Simulation summary

At the HSE06 hybrid DFT level, a neutral hydrogen interstitial defect (H_i) in NbPt in P4/mmm (32-atom supercell, Nb-rich conditions) (remark: doubtful: it includes the strain energy of another functional's geometry) shows a formation energy of 0.1 eV.